Computed values

cubic CoCuAl2 [#225]; MACE-MPA-0 (machine-learned potential); Voigt–Reuss–Hill shear modulus: 60.75 GPa; polycrystalline Young's modulus (Hill): 162.5 GPa; elastic tensor component C11: 203.1 GPa; elastic tensor component C12: 148.0 GPa; elastic tensor component C44: 102.4 GPa; Poisson's ratio νH in the Hill approximation: 0.337
tetragonal TiTaCN [#123]; PET-MAD-S 1.6 (machine-learned potential); Voigt–Reuss–Hill shear modulus: 172.0 GPa; polycrystalline Young's modulus (Hill): 423.3 GPa; elastic tensor component C11: 464.0 GPa; elastic tensor component C12: 205.7 GPa; elastic tensor component C13: 101.9 GPa; elastic tensor component C33: 610.3 GPa